MgZnSnGeO6 (R3) | rigid-ion Morse (force field) | energy of mixing from MgZnSn2O6 and MgZnGe2O6 in the R3 structure: 11.28 meV/atom
Mg2Zn2SnGe3O12 (R3) | GGA-PBE | energy of mixing from MgZnSn2O6 and MgZnGe2O6 in the R3 structure: 15.58 meV/atom